DFT results

With HISS, we obtain for a Si dangling bond (backed by two O and one Si) near the interface of SiO2 on Si(111) (1.4 Å into the amorphous SiO2 from interface 1, total charge 0, reaction: Si• + NH3 → Si-NH2 + H) (remark: one path at one site in one model; the released atom ends up bonded, not free; an end point may not be fully relaxed; not checked against measurements) a formation energy of the initial state from the neutral dangling bond and gas-phase NH3 of 0.21 eV.